Calculated properties

Crystal & Space group & System & Functional & Remark & Result \\
\hline
Pd4SnBi & F-43m & - & r²SCAN-L & - & cell volume per atom 18.8 A^3/atom \\
tantalum diphosphide (TaP$_2$) & Immm & - & PBEsol & - & density of states within about 0.2 eV of the Fermi energy 0.120 states/eV per atom; Drude ħω_p (rms average over x, y and z) 1.728 eV; ρ$_{0λ}$ averaged over transport directions 80.19 10⁻¹⁶ Ω m² \\
TaNi$_6$Sn & P4/mmm & +2% biaxial strain in the (110) plane, other dimensions held & r²SCAN & - & density of states within about 0.2 eV of the Fermi energy 0.586 states/eV per atom; strain energy per atom 14.16 meV per atom; ⟨σ$_∥$⟩ (tension positive) 8.683 GPa \\
Sr2RuGaO6 & Fm-3m & - & SevenNet-0 (machine-learned potential) & not the ground state & shear modulus (VRH average) 68.94 GPa; E$_{Hill}$ 178.8 GPa; c$_{11}$ 220.9 GPa; c$_{12}$ 110.0 GPa; c$_{44}$ 79.73 GPa; Poisson's ratio (Voigt–Reuss–Hill average) 0.297 \\